First-principles data

compound & space group & system & theory & energy of substitution [eV] \\
\hline
ordered In0.5Ga0.5P & Cm, #8 & Se-for-P substitution (Se(P)) (site 2 of 6), 1 of 18 replaced & DFT-r2SCAN & 0.71 \\